r2SCAN run on monoclinic VAg3O4 (#15) finished: highest spin moment of any atom = 0.000 μ_B
PET-OMat-S (machine-learned potential) run on cubic AgS (#216), keeping the AgSe lattice (remark: without LO-TO splitting) finished: highest phonon wavenumber at q = 0 (without LO–TO splitting) = 136 cm^-1
HSE06@PBE run on orthorhombic InOBr (#59), uniaxial strain ∥ [010]: +1.5% finished: calculated minimum direct band gap = 3.175 eV
r2SCAN run on monoclinic ordered InGa0.5Al0.5Se3 (#8) finished: mh* (harmonic average over directions) = 0.926 m₀
PBEsol run on trigonal AlGaIn4As6 (#156) finished: bulk modulus B0 = 59 GPa
MACE-MPA-0 (machine-learned potential) run on tetragonal ordered In0.5Ga0.5P (#115), keeping the InGaAs2 lattice finished: Voigt–Reuss–Hill shear modulus = 29.45 GPa, Young's modulus E in the Hill approximation = 71.02 GPa, stiffness matrix element C11 = 82.04 GPa, stiffness matrix element C12 = 9.98 GPa, stiffness matrix element C13 = 26.54 GPa, stiffness matrix element C33 = 72.21 GPa
r2SCAN run on tetragonal Ir2ThSi2 (#129), ε_biax = +3% in the (001) plane finished: frequency of the lowest Γ-point optical mode (negative values denote imaginary frequencies) = 68.71 cm^-1
MACE-MPA-0 (machine-learned potential) run on tetragonal RuZrPb2O6 (#123) (remark: without LO-TO splitting) finished: highest phonon wavenumber at q = 0 (without LO–TO splitting) = 694 cm^-1
r2SCAN run on monoclinic ordered AuIn0.5Ga0.5O2 (#12), uniaxial strain ∥ [001]: -1% finished: E_strain = 0.718 meV per atom, uniaxial stress (tension positive) = -1.726 GPa
PW91 run on tetragonal Nb2CN (#123) (remark: doubtful) finished: density of states N(E) averaged over approximately EF ± 0.4 eV = 0.479 states/eV per atom
vdW-DF-cx run on trigonal ScGe2GaTe5 (#156) finished: formation energy = -0.45 eV per atom
PBE0@PBE run on orthorhombic ordered Sn0.5Ge0.5O2 (#65), ε_biax = -2% in the (001) plane finished: calculated VBM–CBM gap = 3.74 eV